Calculated properties

With a mean-field microkinetic model on optB88-vdW//rev-vdW-DF2 (worse than guessing on published processes), we obtain for thermal ALD of ZrSi2 on Si-terminated ZrSi2(021) (axes c < a < b) from ZrI4, then SiH4 (doses: 10 Pa for 2 s then 100 Pa for 10 s, with 5 s purges) (remark: this model missed its lab check; some by-products' volatility is assumed; self-limited growth) a net Si growth per cycle (300 °C) of 0.33 atoms/nm², a net Zr growth per cycle (300 °C) of 0.17 atoms/nm², a net Si growth per cycle (400 °C) of 1.9 atoms/nm² and a net Zr growth per cycle (400 °C) of 0.95 atoms/nm².
With a mean-field microkinetic model on RPBE//rev-vdW-DF2 (worse than guessing on published processes), we obtain for thermal ALD of TaSi2 on Si-terminated TaSi2(10-12) from TaH3Cp2, then Si2Cl6, then H2 (doses: 10 Pa for 2 s then 100 Pa for 10 s then 100 Pa for 10 s, with 5 s purges) (remark: this model missed its lab check; the model has no sink for the precursor's carbon, so any that stays limits growth; saturation is unsure, as dense layers rebuild the surface; no growth of TaSi2; that may be false, as this functional puts deposition too far uphill) a net Si growth per cycle (100 °C) of 0.00 atoms/nm², a net Ta growth per cycle (100 °C) of 0.00 atoms/nm², a net Si growth per cycle (200 °C) of 0.00 atoms/nm², a net Ta growth per cycle (200 °C) of 0.00 atoms/nm², a net Si growth per cycle (300 °C) of 0.00 atoms/nm² and a net Ta growth per cycle (300 °C) of 0.00 atoms/nm².
With a mean-field microkinetic model on r2SCAN+rVV10//rev-vdW-DF2 (worse than guessing on published processes), we obtain for thermal ALD of TiSi on Si-terminated TiSi(210) (axes b < c < a) from Ti(CH3)2Cp2, then Si3H8 (doses: 10 Pa for 2 s then 100 Pa for 10 s, with 5 s purges) (remark: this model missed its lab check; growth from the precursor alone may be false; the model has no sink for the precursor's carbon, so any that stays limits growth; no growth of TiSi, with solid C favoured; that may be false, as this functional puts deposition too far uphill) a net Si growth per cycle (300 °C) of 0.00 atoms/nm² and a net Ti growth per cycle (300 °C) of 0.00 atoms/nm².
Calculations on thermal ALD of IrSi on Si-terminated IrSi(011) (axes b < a < c) from Ir(Me-amd)(CO)2, then Si3H8 (doses: 10 Pa for 2 s then 100 Pa for 10 s, with 5 s purges, Me-amd: N,N'-dimethylacetamidinate) with a mean-field microkinetic model on RPBE//rev-vdW-DF2 (worse than guessing on published processes) (remark: this model missed its lab check; growth from the precursor alone may be false; the precursor already loosens a ligand as it lands; the model has no sink for the precursor's carbon, so any that stays limits growth; no growth of IrSi; that may be false, as this functional puts deposition too far uphill) yield a net Si growth per cycle (200 °C) of 0.0050 atoms/nm².
With a mean-field microkinetic model on RPBE//rev-vdW-DF2 (worse than guessing on published processes), we obtain for thermal ALD of TiSi2 on Si/Ti-terminated C54-TiSi2(131) (axes a < b < c) from Ti(CH3)2Cp2, then SiH4, then H2 (doses: 10 Pa for 2 s then 100 Pa for 10 s then 100 Pa for 10 s, with 5 s purges) (remark: this model missed its lab check; the model has no sink for the precursor's carbon, so any that stays limits growth; saturation is unsure, as dense layers rebuild the surface; no growth of TiSi2, with solid SiC favoured; that may be false, as this functional puts deposition too far uphill) a net Si growth per cycle (400 °C) of 0.028 atoms/nm² and a net Ti growth per cycle (400 °C) of 0.014 atoms/nm².
Calculations on the thermal ALD cycle TiF₄ → purge → SiH₂Cl₂ → purge for Ti₅Si₃ on the Si/Ti-terminated (0001) surface of Ti₅Si₃ (doses: 10 Pa for 2 s then 100 Pa for 10 s, with 5 s purges) with a mean-field microkinetic model on r2SCAN+rVV10//rev-vdW-DF2 (worse than guessing on published processes) (remark: this model missed its lab check; some by-products' volatility is assumed; no growth of Ti5Si3, with solid TiF3 favoured; that may be false, as this functional puts deposition too far uphill) yield a net Si growth per cycle (100 °C) of 0.00 atoms/nm² and a net Ti growth per cycle (100 °C) of 0.00 atoms/nm².